Simulation summary

| Crystal | Space group | System | Method | Remark | Electronic DOS in a window of about ±0.2 eV centered on the Fermi energy [states/eV per atom] |
|---|---|---|---|---|---|
| orthorhombic MgCd₂CuO₄ | Amm2, no. 38 | - | LDA | doubtful | 0.550 |
| rhombohedral Mo₂Ta₃N₅ | R-3m, no. 166 | at 20 gigapascals | PBEsol | doubtful | 0.480 |